Calculations on antiperovskite Co3InN with AM05 yield a density of states at the Fermi level of 0.668 states/eV per atom, a spin polarization P close to the Fermi level of -26.12 % and a maximum spin magnetic moment on a single atom of 0.842 μ_B.

Calculations on PdAuSn8 (space group C222) (pressurized to 2 GPa) with PBE (remark: doubtful) yield a density of states at the Fermi level of 0.452 states/eV per atom.

With PBE+D3(BJ), we obtain for HfReS2Se2 (space group P3m1) (with the lattice vectors of MoReS2Se2) a density of states at the Fermi level of 0.818 states/eV per atom.

Calculations on Ag5As (space group R32) (ε_biax = -0.8% in the (0001) plane) with PBE+D3 yield a density of states at the Fermi level of 0.284 states/eV per atom.

Calculations on MnCoF4 (space group Cmmm) (uniaxial strain ε = +1.6% along [100]) with PBE yield a density of states at the Fermi level of 1.310 states/eV per atom, a spin polarization P close to the Fermi level of 100 % and a maximum spin magnetic moment on a single atom of 4.320 μ_B.

Calculations on VO2 (vanadium dioxide) (space group Fm-3m) with PBE yield a density of states at the Fermi level of 0.650 states/eV per atom, an avg. Fermi velocity vF of 1.327 10⁵ m/s, a spin polarization P close to the Fermi level of 100 % and a maximum spin magnetic moment on a single atom of 1.106 μ_B.

Calculations on ReSTe (space group P-6m2) with r2SCAN yield a density of states at the Fermi level of 0.579 states/eV per atom, a spin polarization P close to the Fermi level of 21.62 % and a maximum spin magnetic moment on a single atom of 0.755 μ_B.

Calculations on Ba2CuTe3 (space group P-6) (pressurized to 6 GPa) with PBE+D3(BJ) (remark: doubtful) yield a density of states at the Fermi level of 0.263 states/eV per atom.

Calculations on Ag2Ga (space group P-62m) (at 1.5 GPa) with PBEsol (remark: doubtful) yield a density of states at the Fermi level of 0.341 states/eV per atom.

Calculations on NiCu (space group P-6m2) with LDA yield a density of states at the Fermi level of 0.729 states/eV per atom, an avg. Fermi velocity vF of 3.955 10⁵ m/s and a ΔE relative to the CuPt-type structure of 13.99 meV atom⁻¹.

Calculations on RuNiAl2 (space group P4/mmm) (uniaxial strain ε = +1.2% along [001]) with LDA yield a density of states at the Fermi level of 0.341 states/eV per atom, an avg. Fermi velocity vF of 5.487 10⁵ m/s, an E_strain of 1.468 meV atom⁻¹ and a uniaxial stress (+ tensile, − compressive) of 3.202 GPa.

With AM05, we obtain for ScCd4 (space group I4/m) (-3% uniaxial deformation along [001], cell otherwise fixed) a density of states at the Fermi level of 0.539 states/eV per atom.

With PBEsol, we obtain for SnGe (space group F-43m) a density of states at the Fermi level of 0.055 states/eV per atom.

With WC, we obtain for CaGa5 (space group F-43m) (pressurized to 0.5 GPa) a density of states at the Fermi level of 0.592 states/eV per atom.

Calculations on Ru3Rh2Al5 (space group P4/mmm) (+1% biaxial strain in the (100) plane) with vdW-DF-cx (remark: doubtful: the k-mesh, or the interpolation on it, may be too coarse) yield a density of states at the Fermi level of 0.565 states/eV per atom.

With r2SCAN, we obtain for NbSiC2 (space group P6_3mc) a density of states at the Fermi level of 0.380 states/eV per atom.

Calculations on SrZrFe4 (space group F-43m) with revPBE yield a density of states at the Fermi level of 1.445 states/eV per atom, a spin polarization P close to the Fermi level of -46.45 % and a maximum spin magnetic moment on a single atom of 2.174 μ_B.

Calculations on PdNi3Ge4 (space group Pm) (pressurized to 10 GPa) with LDA yield a density of states at the Fermi level of 0.248 states/eV per atom.

Calculations on CdIn2Se4 (cadmium indium selenide) (space group I-4m2) with PBE yield a density of states at the Fermi level of 0.341 states/eV per atom and an energy relative to the I-42m phase of 207.0 meV atom⁻¹.

With PBE, we obtain for RuPdAl2 (space group P4/mmm) (with the lattice vectors of RuNiAl2) a density of states at the Fermi level of 0.193 states/eV per atom and an avg. Fermi velocity vF of 8.207 10⁵ m/s.

Calculations on Cs2LiTiF6 (space group Fm-3m) (at 3 GPa) with LDA yield a density of states at the Fermi level of 1.351 states/eV per atom, a spin polarization P close to the Fermi level of 100 % and a maximum spin magnetic moment on a single atom of 0.885 μ_B.

With PBEsol, we obtain for In5Ga3 (space group C2/m) a density of states at the Fermi level of 0.417 states/eV per atom.

Calculations on NiAg (space group P-6m2) with LDA yield a density of states at the Fermi level of 0.883 states/eV per atom, an avg. Fermi velocity vF of 3.455 10⁵ m/s, a polycrystalline shear modulus in the Voigt-Reuss-Hill approximation of 59.31 GPa, a Hill Young's modulus EH of 160.4 GPa, a C11 of 278.7 GPa and a C12 of 156.7 GPa.

With PBE, we obtain for δ-WN (space group P-6m2) a density of states at the Fermi level of 0.515 states/eV per atom and an avg. Fermi velocity vF of 7.000 10⁵ m/s.